Crystal & Space group & System & Theory & Remark & Result \\
\hline
(111) surface of diamond covered with hydrogen except at the reaction site & - & reaction PH3(g) → PH2* + H* (dissociative adsorption) at two neighbouring top atoms (bare C and bare C), 0.88 nm² cell & transition-state theory on ωB97M-V//r2SCAN+rVV10 & r2SCAN+rVV10 missed its lab check on barriers; a spin crossing wasn't calculated; a structure isn't fully relaxed; its electronic state is in doubt & common logarithm of the barrier-crossing frequency per free site, in s⁻¹, from the gas at 1 Torr and 700 °C 4.0; common logarithm of the barrier-crossing frequency per free site, in s⁻¹, from the gas at 1 Torr and 900 °C 4.0; common logarithm of the barrier-crossing frequency per free site, in s⁻¹, from the gas at 1 Torr and 1100 °C 4.0 \\
tetragonal HfSiO4 & I4_1/amd & Y_Hf–V_O center, charge -1, atom: Y with 7 O at 2.22 to 2.40 Å, part of the defect & HSE06 ΔSCF on r2SCAN geometries & such values missed their lab check, which had only other elements & Y 3d binding energy minus that of yttrium substituting for hafnium in charge state -1 0.13 eV \\